crystal & space group & theory & result \\
\hline
HfMoTiN3 & P-3m1 & PET-OMAD-S (machine-learned potential) & Hill shear modulus 89.39 GPa; polycrystalline Young's modulus (Hill) 240.9 GPa; elastic modulus C$_{11}$ 357.7 GPa; elastic modulus C$_{12}$ 181.0 GPa; elastic modulus C$_{13}$ 240.2 GPa; elastic modulus C$_{33}$ 340.6 GPa \\
In1 Mg7 & Fm-3m & PET-OMAD-S (machine-learned potential) & Hill shear modulus 16.08 GPa; polycrystalline Young's modulus (Hill) 42.58 GPa; elastic modulus C$_{11}$ 56.45 GPa; elastic modulus C$_{12}$ 32.29 GPa; elastic modulus C$_{44}$ 19.48 GPa; Poisson's ratio (Voigt–Reuss–Hill average) 0.324 \\